Calculated properties

Task: estimate the r²SCAN on r²SCAN+rVV10 geometries result for reacted MoO2Cl2 (split into ClMoO2 (on O and Zr) and Cl (on Zr)) on bare monoclinic-phase ZrO$_2$ (001) substrate (0.93 nm⁻² coverage) (remark: the surface is metastable, as it has a lower form; other products may be lower).
Answer: E$_{vac}$(with adsorbate) − E$_{vac}$(without adsorbate) 0.45 eV

Task: estimate the r²SCAN on r²SCAN+rVV10 geometries result for intact adsorbed phenol on Si(100)-p(2×2) (clean, buckled dimers) (0.85 nm⁻² coverage).
Answer: E$_{vac}$(with adsorbate) − E$_{vac}$(without adsorbate) -0.50 eV

Task: estimate the r²SCAN on r²SCAN+rVV10 geometries result for intact adsorbed HfCl4 on Ge(100)-(2×1) with one OH and one H coadsorbed on each dimer in a non-alternating arrangement along the row (0.78 nm⁻² coverage) (remark: at best metastable, as a reacted form is lower).
Answer: E$_{vac}$(with adsorbate) − E$_{vac}$(without adsorbate) 1.18 eV

Q: What does r²SCAN on r²SCAN+rVV10 geometries give for the adsorbed product of the step O-AlMeCl* + O3 → O-AlCl(CH2-OOOH)* (earlier: AlMe2Cl monomer binds at O-H and loses Me as CH4) on α-cristobalite SiO2(101) with 4.9 single silanols per nm² (coverage 0.61 per nm²) (remark: the product may have lower forms)?
A: The E$_{vac}$(with adsorbate) − E$_{vac}$(without adsorbate) is 0.10 eV.

Q: What does r²SCAN on r²SCAN+rVV10 geometries give for intact adsorbed EtSH on clean bixbyite In$_2$O$_3$(111) surface (0.56 nm⁻² coverage) (remark: at best metastable, as a reacted form is lower)?
A: The E$_{vac}$(with adsorbate) − E$_{vac}$(without adsorbate) is -0.34 eV.

Q: What does r²SCAN on r²SCAN+rVV10 geometries give for intact adsorbed HCOOH on amorphous HfO2 with 6.7 F per nm² (coverage 0.84 per nm²) (remark: one small patch, and a learned potential made the glass; the surface is metastable, as it has a lower form; at best metastable, as a reacted form is lower; a bond of the surface opens)?
A: The E$_{vac}$(with adsorbate) − E$_{vac}$(without adsorbate) is -0.01 eV.

Task: estimate the r²SCAN on r²SCAN+rVV10 geometries result for intact adsorbed WF6 on β-Si$_3$N$_4$(10$\bar{1}$0) termination carrying 4.5 NH$_2$ + 4.5 NH per nm² (0.76 nm⁻² coverage) (remark: a bond of the surface opens).
Answer: E$_{vac}$(with adsorbate) − E$_{vac}$(without adsorbate) 1.29 eV

Task: estimate the r²SCAN on r²SCAN+rVV10 geometries result for intact adsorbed MoO2Cl2 on (10$\bar{1}$0)-oriented AlN whose outermost Al atoms each carry one OH and whose outermost N atoms each carry one H (1.08 nm⁻² coverage) (remark: the surface is metastable, as it has a lower form).
Answer: E$_{vac}$(with adsorbate) − E$_{vac}$(without adsorbate) 1.22 eV